DFT results

We ran LAK + defect scattering theory on O at a vacancy of Au near Au on Al's site in AuAl [P21/m, monoclinic] (replacing one 2e Al atom whose nearest neighbor is Au at 2.59 Å, cell with β = 92°) (remark: not checked against measurements) and found that its Δρ0,avg/c in the dilute limit is 25.8 μΩ cm per at.%.
We ran r²SCAN + defect scattering theory on the N-vacancy pair (N_i–v_W) in Al5W [P6322, hexagonal] (remark: not checked against measurements; only the initial slope, as a whole at.% may add far less) and found that its Δρ0,avg/c in the dilute limit is 109 μΩ cm per at.%, its dilute-limit defect resistivity per at.% for current along a is 93.6 μΩ cm per at.% and its c-axis residual resistivity per atomic percent in the dilute limit is 140 μΩ cm per at.%.